Calculated properties

compound  symmetry  functional  interband ε2 at 0.5 eV  interband ε2 at 0.75 eV  interband ε2 at 1 eV  interband ε2 at 1.25 eV  interband ε2 at 1.5 eV  interband ε2 at 2 eV
intermetallic Ca2Ag5Zn12  R-3m  r²SCAN  148  101  60  40  22  13
Ca3Pt7Si4 (calcium platinum silicide)  C2/m  r²SCAN  69  40  29  27  24  16